Computed values

rhombohedral Y$_{2}$ZnPt$_{3}$ (R$\bar{3}$m, rhombohedral)
functional: PBEsol
density of states within about 0.2 eV of the Fermi energy: 0.472 states/eV per atom
isotropic shear modulus μ (Hill approximation): 64.91 GPa
aggregate Young's modulus Y (VRH): 170.9 GPa
elastic modulus C$_{11}$: 282.6 GPa
elastic modulus C$_{12}$: 87.86 GPa
elastic modulus C$_{13}$: 97.49 GPa

W2Ru3Al3 (P-6m2), on the lattice of W2Ru3Ir3
functional: MS2
density of states within about 0.2 eV of the Fermi energy: 0.629 states/eV per atom

rhombohedral SrNiBr$_{6}$ (R$\bar{3}$m, rhombohedral)
functional: rSCAN
density of states within about 0.2 eV of the Fermi energy: 0.240 states/eV per atom

2H-niobium diselenide, shear strain of +3% between the [1$\bar{1}$00] and [0001] directions
functional: HISS
density of states within about 0.2 eV of the Fermi energy: 0.746 states/eV per atom

hexagonal SnFe$_{3}$Ge$_{2}$ (P6/mmm, hexagonal)
functional: LDA (VWN)
density of states within about 0.2 eV of the Fermi energy: 1.158 states/eV per atom
spin polarization ratio near the Fermi energy: -54.33 %
highest spin moment of any atom: 1.322 μB

tetragonal CaAuZn$_{3}$ (I4mm, tetragonal)
functional: r2SCAN+SOC
density of states within about 0.2 eV of the Fermi energy: 0.437 states/eV per atom

rhombohedral Hf$_{2}$GaN (R3m, rhombohedral)
functional: SCAN
density of states within about 0.2 eV of the Fermi energy: 0.315 states/eV per atom
average v$_{F}$: 5.665 10⁵ m/s

tetragonal MgZr$_{2}$Au (P4mm, tetragonal), keeping the MgZr$_{2}$Rh lattice
functional: HSE06
density of states within about 0.2 eV of the Fermi energy: 0.326 states/eV per atom
average v$_{F}$: 5.278 10⁵ m/s

PdAuAgSn2 (P3m1), on the lattice of PdAuCuSn2
functional: r2SCAN
density of states within about 0.2 eV of the Fermi energy: 0.276 states/eV per atom
orientationally averaged unscreened plasma frequency: 5.970 eV
basal-plane Drude plasma energy ħω_p: 6.584 eV
ħω_p,c: 4.497 eV
orientation-averaged ρλ product: 14.08 10⁻¹⁶ Ω m²
product of resistivity and electron mean free path in the ab plane: 11.97 10⁻¹⁶ Ω m²

rhombohedral YNiZn$_{4}$ (R3m, rhombohedral)
functional: WC
density of states within about 0.2 eV of the Fermi energy: 0.539 states/eV per atom

rhombohedral RuPt (R$\bar{3}$m, rhombohedral)
functional: PBEsol
density of states within about 0.2 eV of the Fermi energy: 0.960 states/eV per atom
average v$_{F}$: 5.312 10⁵ m/s

hexagonal NbRhNi (P6$_{3}$/mmc, hexagonal)
functional: LDA
density of states within about 0.2 eV of the Fermi energy: 0.566 states/eV per atom

Heusler TiCu$_{2}$Al
functional: HSE06
density of states within about 0.2 eV of the Fermi energy: 0.325 states/eV per atom
average v$_{F}$: 6.672 10⁵ m/s

orthorhombic BaAg$_{2}$ZnSn (Imm2, orthorhombic)
functional: r2SCAN+SOC
density of states within about 0.2 eV of the Fermi energy: 0.325 states/eV per atom

cubic CaMgLaAg (F$\bar{4}$3m, cubic)
functional: HSE06
density of states within about 0.2 eV of the Fermi energy: 0.639 states/eV per atom
average v$_{F}$: 4.364 10⁵ m/s

cubic NiIn$_{2}$ (Fm$\bar{3}$m, cubic)
functional: LDA
density of states within about 0.2 eV of the Fermi energy: 0.428 states/eV per atom
average v$_{F}$: 9.994 10⁵ m/s
isotropic shear modulus μ (Hill approximation): 42.04 GPa
aggregate Young's modulus Y (VRH): 111.0 GPa
elastic modulus C$_{11}$: 166.8 GPa
elastic modulus C$_{12}$: 71.57 GPa